Computed values

We ran PET-OMAD-S (machine-learned potential) on Sc₅Sb₄Se in I4/m (+1.5% [100] uniaxial strain, lateral dimensions fixed) and found that its strain-induced change in total energy is 2.371 meV per atom and its tension-positive uniaxial stress is 2.098 GPa.

We ran DFT-r2SCAN on CdHgSSe in P3m1 (-0.8% biaxial strain in the (0001) plane) and found that its strain-induced change in total energy is 1.039 meV per atom and its average in-plane stress (tensile positive) is -0.696 GPa.

We ran MACE-MPA-0+D3(BJ) (machine-learned potential) on Bi₄STe₅ in Cm (sheared by +1.5% between the [010] and [001] axes) and found that its strain-induced change in total energy is 0.489 meV per atom and its shear stress τ is 0.320 GPa.

When AuIn₂ in Pnma (-3% equibiaxial strain in (001)) is calculated with PET-MAD-S 1.6 (machine-learned potential), the strain-induced change in total energy is 9.252 meV per atom and the average in-plane stress (tensile positive) is -2.327 GPa.

We ran PET-OMat-S (machine-learned potential) on Mn₂CoInN in P4/mmm (+1% equibiaxial strain in (001)) and found that its strain-induced change in total energy is 1.173 meV per atom and its average in-plane stress (tensile positive) is 1.443 GPa.

We ran DFT-PBEsol on Sn₃Mg₂Se₂Te₃ in Immm (-1.5% equibiaxial strain in (001)) and found that its strain-induced change in total energy is 4.023 meV per atom and its average in-plane stress (tensile positive) is -1.595 GPa.

We ran DFT (LDA) on HgGeSe in Pmn21 (+3.6% biaxial strain in the (001) plane, other dimensions held) (remark: doubtful) and found that its strain-induced change in total energy is 14.57 meV per atom.

We ran r2SCAN+D3(BJ) on HfSnSe₄ in P3̄m1 (+1% equibiaxial strain in (0001)) and found that its strain-induced change in total energy is 2.197 meV per atom and its average in-plane stress (tensile positive) is 1.385 GPa.

When dreyerite (BiVO₄) (+2.25% [001] uniaxial strain, lateral dimensions fixed) is calculated with DFT-PBEsol, the strain-induced change in total energy is 5.733 meV per atom and the tension-positive uniaxial stress is 5.812 GPa.

When MnFe₄ in C2/m (+2.4% equibiaxial strain in (001)) is calculated with MEAM (force field), the strain-induced change in total energy is 13.28 meV per atom and the average in-plane stress (tensile positive) is 7.182 GPa.

We ran DFT-HSE06 on ZrPdSi in Pnma (+1.5% equibiaxial strain in (001)) and found that its strain-induced change in total energy is 7.438 meV per atom and its average in-plane stress (tensile positive) is 4.793 GPa.

We ran PET-OMat-S+D3(BJ) (machine-learned potential) on rhombohedral Bi₂Se₃ (+3% [11̄00] uniaxial strain, lateral dimensions fixed) and found that its strain-induced change in total energy is 6.141 meV per atom and its tension-positive uniaxial stress is 2.224 GPa.

When HfSi₅N₈ in I4̄ (+3% biaxial strain in (001), no Poisson relaxation) is calculated with DFT-PBEsol, the strain-induced change in total energy is 28.70 meV per atom and the average in-plane stress (tensile positive) is 14.45 GPa.

When Cd₄ZnSTeSe₃ in C2 (+2.4% [010] uniaxial strain, lateral dimensions fixed) is calculated with Stillinger-Weber (force field), the strain-induced change in total energy is 4.226 meV per atom and the tension-positive uniaxial stress is 2.053 GPa.

We ran DFT-r2SCAN on NiAgCuAl in Pmmm (+2% equibiaxial strain in (001)) (remark: doubtful) and found that its strain-induced change in total energy is 6.477 meV per atom.

When LaLuO3 in P3m1 (+1.5% uniaxial strain along [11-20]) is calculated with DFT-PBEsol, the strain-induced change in total energy is 0.285 meV per atom and the tension-positive uniaxial stress is 0.549 GPa.

We ran DFT-r2SCAN on KBe₂F₅ in C2 (uniaxially strained by +1% along [001]) and found that its strain-induced change in total energy is -0.064 meV per atom and its tension-positive uniaxial stress is 0.233 GPa.

We ran SevenNet-0 (machine-learned potential) on beta-tridymite SiO2 in P63/mmc (+2.4% shear strain between [1-100] and [0001]) and found that its strain-induced change in total energy is 1.423 meV per atom and its shear stress τ is 1.100 GPa.

We ran GFN1-xTB (tight binding) on GaAl₂As₃ in P3m1 (+3.6% equibiaxial strain in (0001)) and found that its strain-induced change in total energy is 20.75 meV per atom and its average in-plane stress (tensile positive) is 3.890 GPa.

When Ta₇W in Cmmm (+2% [100] uniaxial strain, lateral dimensions fixed) is calculated with EAM (force field), the strain-induced change in total energy is 6.038 meV per atom and the tension-positive uniaxial stress is 5.433 GPa.

When Ba₂CuO₃ in Immm (uniaxially strained by -2.4% along [010]) is calculated with PET-OMAD-S (machine-learned potential), the strain-induced change in total energy is 3.805 meV per atom and the tension-positive uniaxial stress is -3.029 GPa.

We ran DFT-PBEsol on La₃FeAl₂O₉ in Cmmm (uniaxially strained by +1.6% along [010]) (remark: doubtful) and found that its strain-induced change in total energy is 2.620 meV per atom and its tension-positive uniaxial stress is 4.776 GPa.

When Sn9Ge3Si8 in C2 (-1% uniaxial strain along [001]) is calculated with DFT-PBEsol, the strain-induced change in total energy is 0.595 meV per atom and the tension-positive uniaxial stress is -0.668 GPa.

When CuAlTe₂ in I4̄2d (uniaxially strained by -1.6% along [100]) is calculated with DFT-r2SCAN, the strain-induced change in total energy is 1.079 meV per atom and the tension-positive uniaxial stress is -0.759 GPa.

When NbCu₇ in Fm3̄m (+0.8% equibiaxial strain in (001)) is calculated with DFT-PBEsol (remark: doubtful), the strain-induced change in total energy is 0.681 meV per atom and the near-E_F spin polarization is 25.42 %.

We ran PET-MAD-S 1.6 (machine-learned potential) on Ga3Al2As5 in I-4m2 (-2% biaxial strain in the (001) plane) and found that its strain-induced change in total energy is 6.227 meV per atom and its average in-plane stress (tensile positive) is -2.227 GPa.

We ran MACE-MPA-0 (machine-learned potential) on Fe₃Sn₂ in R3̄m (-3% equibiaxial strain in (0001)) and found that its strain-induced change in total energy is 22.15 meV per atom and its average in-plane stress (tensile positive) is -8.276 GPa.

We ran Stillinger-Weber (force field) on Hg₂Zn₃Te₅ in I4̄m2 (+3% equibiaxial strain in (001)) and found that its strain-induced change in total energy is 10.89 meV per atom and its average in-plane stress (tensile positive) is 1.887 GPa.

When Ga₂TeS in P3̄m1 (+1.6% [11̄00] uniaxial strain, lateral dimensions fixed) is calculated with rev-vdW-DF2, the strain-induced change in total energy is 1.314 meV per atom and the tension-positive uniaxial stress is 1.219 GPa.

We ran SevenNet-0 (machine-learned potential) on CsCl-type RhIn (+1% equibiaxial strain in (110)) and found that its strain-induced change in total energy is 2.045 meV per atom and its average in-plane stress (tensile positive) is 1.862 GPa.

When NaS in Cmce (sheared by +1.5% between the [100] and [010] axes) is calculated with PET-OMAD-S (machine-learned potential) (remark: doubtful: it relaxed to a cell whose proportions differ from the given one's by over 8%), the strain-induced change in total energy is 0.234 meV per atom and the shear stress τ is 0.230 GPa.

When U₂RuGa₈ in P4/mmm (uniaxially strained by +2.4% along [001]) is calculated with DFT (LDA) (remark: not the ground state; doubtful), the strain-induced change in total energy is 4.077 meV per atom and the tension-positive uniaxial stress is 3.052 GPa.